DFT (r2SCAN) run on tetragonal Ti3P in I-4, No. 82 finished: net spin moment = 0.00 μB/atom
r2SCAN+rVV10 run on tetragonal BaSn2SeI4 in I4/mcm, No. 140 finished: net spin moment = 0.00 μB/atom